Computed values

La2FeCoCGe2 (Cm), (010) surface, 6.0 Å film by PET-OMat-S (machine-learned potential) → specific surface energy 1.4 J m-2
CuY3O (Cmcm) by r2SCAN meta-GGA → unit-cell parameter a 3.599 Å, lattice constant b 12.06 Å, c 9.393 Å, ρ_calc 5.642 g/cm³, mean distance to the closest neighbouring atom 2.539 Å, separation of the closest pair of atoms 2.449 Å
Al2B4SbPAs4 (Cm) by SCAN+rVV10 → cell volume per atom 17 A^3/atom
ZnNiMg4 (Fmmm), gold at the zinc position, 1 of 4 replaced by OFR2 (remark: doubtful: it includes the strain energy of another functional's geometry) → substitutional energy -1.2 eV
ZnPt2Sc (I-4m2), (100) face, film 5.7 angstroms in thickness by r2SCAN meta-GGA → computed bandgap energy 0.0 eV
Co3Fe4 (R-3m) by MACE-MPA-0 (machine-learned potential) → lowest Γ-point phonon frequency excluding acoustic modes (imaginary reported as negative) 164.1 cm-1
SnMoTe4 (P-6m2), neutral Te vacancy (next to 3 Mo), 24-atom cell by r2SCAN+rVV10 → DOS within ~0.4 eV of EF 0.523 states/eV per atom
NbTiGe (P-62m), (10-10) face, film 5.9 angstroms in thickness by HSE06 hybrid DFT (remark: doubtful: it includes the strain energy of another functional's geometry) → specific surface energy 2.6 J m-2